First-principles data

We ran r2SCAN+rVV10 on the MgNiO3(0001) surface (R-3) (18.0 Å thick) and found that its CBM depth below vacuum is 6.5 eV.

We ran r2SCAN+D3(BJ) on PdPtSn2S8 (P-1) and found that its bulk modulus K is 46 GPa.